Simulation summary

compound & case & functional & remark & isotropic ¹⁸¹Ta hyperfine coupling a [MHz] \\
\hline
monoclinic ZrO₂ & Ga-for-Zr substitution paired with a Ta-for-Zr substitution, charge +1, spin 1/2, about C1 symmetry, nucleus: Ta with 7 O at 1.95 to 2.26 Å, part of the defect, 4.1 Å from the atom with the most spin & DFT-HSE06 & transition-metal guests' couplings missed their lab check; a lower, rearranged state exists; the PAW potential made test molecules' isotropic parts too large; the isotropic part lacks core polarization; in a test radical the isotropic part was over 25% off the all-electron value & 0.78 \\